First-principles data

Formula & Symmetry & System & Theory & Remark & Mean electron effective mass [m_e] \\
\hline
CdLiLaAs$_{2}$ & P3m1 & - & DFT (PBEsol) & - & 0.43 \\
Al$_{2}$MgO$_{4}$ & R3m & [11-20] axis strained uniaxially by -3.6% & DFT (PBEsol) & - & 0.41 \\
GaAl2P2As & P3m1 & - & TPSS & - & 0.40 \\
GeH3Cl & Cmc21 & on the lattice of SiH3Cl & vdW-DF & - & 0.63 \\
Pb$_{3}$MgTeS$_{2}$Se & P1 & at 1 GPa & hybrid DFT (HSE06) & - & 0.26 \\
n-butane (C$_{4}$H$_{10}$) & - & at 1 GPa & mTASK & doubtful & 1.99 \\
SnH3Cl & Cmc21 & - & revTPSS & - & 0.54 \\
Sr4Cu4TeSSe4 & P-1 & - & DFT (PBEsol) & - & 0.19 \\